Simulation summary

An Os-on-Ga substitution (OsGa) in zinc-blende GaP [F-43m] (charge 0, spin 1/2, about C3v symmetry, nucleus: P with 1 Os at 2.30 Å and 3 Ga at 2.37 Å, 2.3 Å from the atom with the most spin) was studied in DD-PBE0 on HSE06 geometries (remark: the isotropic part lacks core polarization), where its ³¹P Fermi contact hyperfine constant equals 88.2 MHz and its b(³¹P) (A∥ = a + 2b) equals 30.0 MHz.